Within GGA-PBEsol, the Σ33 [11-2](714) symmetrical tilt grain boundary in body-centered cubic molybdenum (remark: not checked against measurements) is found to have a work of separation of the interface of 4.71 J/m^2.
the isolated neutral Hg–Bi diatomic system (positive sign corresponds to δ+ on Bi, lowest electronic state obtained) was studied in scalar-relativistic r²SCAN, where its dipole at 1 Å internuclear separation equals -0.64 D, its dipole at 1.1 Å internuclear separation equals 0.96 D, its dipole at 1.2 Å internuclear separation equals 0.73 D, its dipole at 1.3 Å internuclear separation equals 0.34 D, its dipole at 1.4 Å internuclear separation equals 0.13 D and its dipole at 1.5 Å internuclear separation equals -0.20 D.